DFT results

Within r2SCAN, RbZn4As3 in P4/mmm is found to have a bulk modulus of 38 GPa. Within r2SCAN, HfCrGe2 in No. 55 is found to have a bulk modulus of 112 GPa. CdGaAlTe4 in No. 82 was studied in HSE06+D3, where its calculated bandgap energy equals 1.81 eV. Within r²SCAN+rVV10, Sn3Te in No. 123 is found to have a magnetization M of 0.00 μ_B/atom. MnCoGe4 in No. 87 was studied in r2SCAN, where its ρ equals 7.40 g/cm³, its ΔE vs. competing phases equals 163 meV atom⁻¹, its E_coh equals 3.87 eV per atom and its Fermi-level density of states equals 0.23 per eV per atom. Within r²SCAN+rVV10, BaPtGe in No. 198 is found to have a magnetization M of 0.00 μ_B/atom. TiTc2Sb in No. 225 was studied in r2SCAN, where its magnetization M equals 0.00 μ_B/atom. Within r²SCANh, Ca3Mo2O7 in No. 36 is found to have a calculated bandgap energy of 1.33 eV.